1. W3NiB3 (Cmcm): r2SCAN with the coupling to phonons Sommerfeld coefficient γ in r2SCAN 6.12 mJ/(mol K²)
2. TiIrGe (Pnma, No. 62): r2SCAN with the coupling to phonons Sommerfeld coefficient γ in r2SCAN 11.21 mJ/(mol K²)
3. Nb4SiC3 (P63/mmc): r2SCAN with the coupling to phonons Sommerfeld coefficient γ in r2SCAN 14.55 mJ/(mol K²)
4. DyPt2Si (Pnma): r2SCAN with the coupling to phonons Sommerfeld coefficient γ in r2SCAN 5.45 mJ/(mol K²)
5. La2Au3In5 (Cmc2_1, No. 36): r2SCAN with the coupling to phonons Sommerfeld coefficient γ in r2SCAN 15.51 mJ/(mol K²)
6. Mg2In6Sn (P-1, No. 2): r2SCAN with the coupling to phonons Sommerfeld coefficient γ in r2SCAN 16.94 mJ/(mol K²)
7. Sc2SbTe (P6_3/mmc, No. 194): r2SCAN with the coupling to phonons Sommerfeld coefficient γ in r2SCAN 7.92 mJ/(mol K²)
8. Sc3Ir3Ge2B (P-62m): r2SCAN with the coupling to phonons Sommerfeld coefficient γ in r2SCAN 9.87 mJ/(mol K²)